| formula | space group | observed | theory | remark | heat of formation [eV atom⁻¹] |
|---|---|---|---|---|---|
| RbMn2F6 | Imma | - | PBE+U | - | -2.95 |
| In3Na5O4 | I4/mmm | - | PBE+D3(BJ) | doubtful: it includes the strain energy of another functional's geometry | -0.96 |
| SnGe2C2 | R3m | - | PET-OMAD-S (machine-learned potential) | - | 0.82 |
| InGa2As3 | P3m1 | - | optB88-vdW | - | -0.29 |
| SiP | C2/m | SiP (Cmc21): formation enthalpy -62 kJ/mol (298 K, relative to white phosphorus) | LDA | - | -0.15 |
| TaMo5N6 | C2/m | - | LDA | - | -0.95 |
| wurtzite GaAs | P63mc | GaAs (F-43m): formation enthalpy -17 kcal/mol (298 K) | PBE+D3 | - | -0.37 |
| K5Sr2Bi3 | I4/mmm | - | r²SCAN | - | -0.71 |
| B3Ta3N8 | Pm | - | GGA-PBE | doubtful | -0.50 |
| CuGaHfTiO6 | R3 | - | GGA-PBE | - | -2.36 |
| Li2RhGa | F-43m | - | rev-vdW-DF2 | - | -0.41 |
| ScGaN2 | P3m1 | - | RPBE | doubtful: it includes the strain energy of another functional's geometry | -0.82 |